DFT results

formula	case	theory	remark	result
transition state of the gas-phase ligand metathesis of SiH₃N(CH₃)₂ with BBr₃ yielding SiH₂BrN(CH₃)₂ and BHBr₂	on the singlet surface	ωB97X-D3(BJ)	-	modulus of the imaginary frequency ω‡ 127 cm⁻¹; Si–B bond length (additional bond between the reactants) 2.56 Å; bond order (Mayer) of the additional Si···B bonding interaction between the reactants 0.15; total Hirshfeld charge of the reactant 1 fragment 0.24 e
transition state of the gas-phase ligand metathesis of WH₃(O)Cl with SiH₄ yielding WH₄(O) and SiH₃Cl	on the singlet surface	ωB97X-D3(BJ)	-	modulus of the imaginary frequency ω‡ 300 cm⁻¹; W–Si bond length (additional bond between the reactants) 3.03 Å; bond order (Mayer) of the additional W···Si bonding interaction between the reactants 0.21; total Hirshfeld charge of the reactant 1 fragment -0.05 e
the transition state of the gas-phase abstraction Al(CH3CH(CH3)O)(CH3)2 + CF3 → Al(CH3CH(CH3)O)(CH2)(CH3) + CHF3	doublet path	ωB97X-D3(BJ)	-	modulus of the imaginary frequency ω‡ 1665 cm⁻¹; total Hirshfeld charge of the reactant 1 fragment 0.03 e; integrated spin density on the atoms of reactant 1 0.49
transition state of the gas-phase oxidative addition Ir(EtCp)(CO) + NH3 → IrH(EtCp)(NH2)(CO)	on the singlet surface	ωB97X-D3(BJ)	-	modulus of the imaginary frequency ω‡ 1295 cm⁻¹; total Hirshfeld charge of the reactant 1 fragment 0.03 e
transition state for aqueous cleavage of the In-O bond in the InF₂(H₂O)-OIn(OH)₂(H₂O) cluster model of In₂O₃ by OH⁻	3 further explicit waters, etchant at 1 mol/L, hydrolysis; at this point: In-O breaks	B3LYP-D4/C-PCM	-	modulus of the imaginary frequency ωi 67 cm⁻¹
transition state of the gas-phase protolysis ScCp2Cl + HI → ScCpClI + CpH	on the singlet surface	ωB97X-D3(BJ)	-	modulus of the imaginary frequency ω‡ 732 cm⁻¹; total Hirshfeld charge of the reactant 1 fragment -0.04 e
transition state of the gas-phase abstraction Ru(chd)(CO)3 + Br → Ru(cyclo[CH2CHCHCHCHCH])(CO)3 + HBr	doublet path; chd: 1,3-cyclohexadiene	ωB97X-D3(BJ)	-	modulus of the imaginary frequency ω‡ 362 cm⁻¹; total Hirshfeld charge of the reactant 1 fragment 0.25 e; integrated spin density on the atoms of reactant 1 0.74
first-order saddle point for WOF₄ + CH₃CH(CH₃)OH -> WO(CH₃CH(CH₃)O)F₃ + HF in the gas phase (protolysis step)	on the singlet surface	ωB97X-D3(BJ)	-	modulus of the imaginary frequency ω‡ 717 cm⁻¹; total Hirshfeld charge of the reactant 1 fragment -0.17 e
transition state of the gas-phase protolysis TiCpCl3 + HBr → TiCpBrCl2 + HCl	on the singlet surface	ωB97X-D3(BJ)	-	modulus of the imaginary frequency ω‡ 282 cm⁻¹; total Hirshfeld charge of the reactant 1 fragment 0.00 e
the transition state of the gas-phase reaction Ru(EtCp)(dmpd) + Si(NH2)4 → Ru(dmpd)(NH2) + Si(NH2)3(cyclo[C(CH2CH3)CHCHCHCH])	singlet path, step 1 of 2; second reactant: a molecular model of an amino group; surface modeled: silicon nitride; dmpd: 2,4-dimethylpentadienyl	ωB97X-D3(BJ)	another of the model's groups binds in the highest saddle, which may lie too low	modulus of the imaginary frequency ω‡ 95 cm⁻¹; Ru–N bond length (additional bond between the reactants) 2.13 Å; bond order (Mayer) of the additional Ru···N bonding interaction between the reactants 0.56; total Hirshfeld charge of the reactant 1 fragment 0.02 e
the transition state of the gas-phase addition RuOF4 + HF → Ru(OH)F5	triplet path	ωB97X-D3(BJ)	spin-contaminated	modulus of the imaginary frequency ω‡ 1023 cm⁻¹; total Hirshfeld charge of the reactant 1 fragment 0.02 e; integrated spin density on the atoms of reactant 1 1.98
the transition state of the gas-phase oxidative addition MoI4 + CH4 → MoH(CH3)I4	singlet path	ωB97X-D3(BJ)	-	modulus of the imaginary frequency ω‡ 602 cm⁻¹; total Hirshfeld charge of the reactant 1 fragment 0.06 e
transition state for conversion of SnCl₄ and HBr into SnBrCl₃ and HCl by homogeneous vapor-phase protonolysis	on the singlet surface	ωB97X-D3(BJ)	-	modulus of the imaginary frequency ω‡ 580 cm⁻¹; total Hirshfeld charge of the reactant 1 fragment -0.01 e
transition state of the gas-phase ligand exchange SiH(CH3)3 + Si(CH3)3(N(CH3)2) → SiH(CH3)2(N(CH3)2) + Si(CH3)4	on the singlet surface	ωB97X-D3(BJ)	-	modulus of the imaginary frequency ω‡ 258 cm⁻¹; total Hirshfeld charge of the reactant 1 fragment -0.13 e
transition state for conversion of Al(CH₃)₂Cl and PH₃ into Al(CH₃)₂(PH₂) and HCl by homogeneous vapor-phase protonolysis	on the singlet surface	ωB97X-D3(BJ)	-	modulus of the imaginary frequency ω‡ 490 cm⁻¹; total Hirshfeld charge of the reactant 1 fragment -0.03 e
transition state for conversion of VOCl₃ and H₂O₂ into VO(OOH)Cl₂ and HCl by homogeneous vapor-phase protonolysis	on the singlet surface	ωB97X-D3(BJ)	-	modulus of the imaginary frequency ω‡ 829 cm⁻¹; total Hirshfeld charge of the reactant 1 fragment -0.10 e
transition state for conversion of AlFI₂ and HI into AlI₃ and HF by homogeneous vapor-phase protonolysis	on the singlet surface	ωB97X-D3(BJ)	-	modulus of the imaginary frequency ω‡ 788 cm⁻¹; total Hirshfeld charge of the reactant 1 fragment -0.14 e
the first transition state in the aqueous cleavage of the Y-O bond of Y(OH)2(H2O)-OSi(OH)3 (a cluster model of a silicate of Y) by F⁻	3 further explicit waters, etchant at 1 mol/L, a path on which the metal first binds the new group; at this point: Y-F forms	B3LYP-D4/C-PCM	-	modulus of the imaginary frequency ωi 93 cm⁻¹
the first transition state in the aqueous cleavage of the Ti-N bond of Ti(OH)3-NHTi(OH)3 (a cluster model of the oxidised surface of a nitride of Ti) by acetic acid	3 further explicit waters, etchant at 1 mol/L, a path on which the metal first binds the new group; at this point: Ti-O forms	B3LYP-D4/C-PCM	-	modulus of the imaginary frequency ωi 65 cm⁻¹; entering group–reaction centre–leaving group angle 79 degrees
transition state of the gas-phase reaction MoCp2 + Si(OH)(OSiH3)3 → MoH(OSi(OSiH3)3)Cp2	triplet path; second reactant: a molecular model of a lone silanol; surface modeled: silica	ωB97X-D3(BJ)	-	modulus of the imaginary frequency ω‡ 716 cm⁻¹; total Hirshfeld charge of the reactant 1 fragment 0.57 e; integrated spin density on the atoms of reactant 1 1.87
the transition state of the gas-phase reaction Ti(N(CH3)2)4 + SiH3NHSiH3 → Ti(N(SiH3)2)(N(CH3)2)3 + HN(CH3)2	singlet path, step 2 of 2; second reactant: a molecular model of an imide bridge; surface modeled: silicon nitride	ωB97X-D3(BJ)	-	modulus of the imaginary frequency ω‡ 76 cm⁻¹; total Hirshfeld charge of the reactant 1 fragment 0.47 e
transition state of the gas-phase silylation Ni(dmap)2 + Si2H6 → Ni(SiH3)(dmap) + SiH3OCH(CH2N(CH3)2)(CH3)	singlet path; dmap: 1-dimethylamino-2-propoxide	ωB97X-D3(BJ)	spin-contaminated	modulus of the imaginary frequency ω‡ 112 cm⁻¹; Ni–Si bond length (additional bond between the reactants) 2.64 Å; bond order (Mayer) of the additional Ni···Si bonding interaction between the reactants 0.22; total Hirshfeld charge of the reactant 1 fragment 0.25 e; absolute value of the total spin population summed over the first reactant's atoms 0.11
first transition state in the aqueous cleavage of the Zr-N bond of ZrF3-NHZr(OH)3 (a cluster model of the oxidised surface of a nitride of Zr) by H2O2 (keeping its O-O bond)	3 further explicit waters, etchant at 1 mol/L, a path on which the metal first binds the new group; at this point: Zr-O forms	B3LYP-D4/C-PCM	-	modulus of the imaginary frequency ωi 116 cm⁻¹; entering group–reaction centre–leaving group angle 70 degrees
second transition state in the aqueous cleavage of the Al-O bond of Al(OH)₂(H₂O)-OSi(OH)₃ (a cluster model of Al silicate) by HF	3 further explicit waters, etchant at 1 mol/L, a path on which the metal first binds the new group; at this point: H transfer	B3LYP-D4/C-PCM	-	modulus of the imaginary frequency ωi 588 cm⁻¹